Computed values

crystal & method & remark & energy of the surface-bond-breaking configuration relative to the lowest-energy intact configuration [eV] \\
\hline
a 6-atom Mo cluster on monolayer MoTe2 & r2SCAN+rVV10 & this method missed its lab check; reactions weren't searched for, so a lower one may exist & -10.78 \\
clean IrO$_2$(110) surface with an adsorbed Co_3 cluster & r2SCAN+rVV10 & the thin slab distorts; this method missed its lab check; reactions weren't searched for, so a lower one may exist & -0.10 \\